Calculated properties

gallium(III) nitride, N antisite on the Ga site, charge -2, spin 1, about C1 symmetry, nucleus: Ga with 4 N at 1.91 to 1.93 Å, 2.69 Å from the atom with the most spin by DD-PBE0 on HSE06 geometries (remark: the state is in doubt; the ground state is unsure) -> quadrupole coupling eQVzz/h of ⁶⁹Ga 19.1 MHz, net spin on the atom (in its Voronoi cell) 0.046 electrons